## amorphous SiO2 surface with an F coverage of 4.1 nm⁻², ligand transfer F* + SnCl4 → Cl* + SnFCl3, which hands Cl to a top Si atom (originally bonded to 3 O and 1 F), 1.45 nm² cell
rev-vdW-DF2//r2SCAN+rVV10 results
remark: r2SCAN+rVV10 missed its lab check on barriers; one patch of a glass that a learned potential made; the surface is metastable, as it has a lower form
forward activation barrier starting from the adsorbed reactant: 1.56 eV
ΔETS (relative to the separated reactants): 1.07 eV
Ea,rev (from the adsorbed products): 0.33 eV
Ea,overall (largest rise from any state to a later one, incl. desorption): 1.56 eV

## fluorinated wurtzite ZnO(10-10), with 11.9 F per nm², ligand transfer F* + CF3COOH → CF3COO* + HF, which hands CF3COO to a top Zn atom (originally bonded to 4 F and 1 O), 1.34 nm² cell
r2SCAN+rVV10 results
remark: this method missed its lab check on barriers; a lower path may exist; the barrier may be largely the molecule's release from another site; the saddle may be that of another motion; the surface is metastable, as it has a lower form
forward activation barrier starting from the adsorbed reactant: 0.63 eV
ΔETS (relative to the separated reactants): -0.46 eV
Ea,rev (from the adsorbed products): 0.19 eV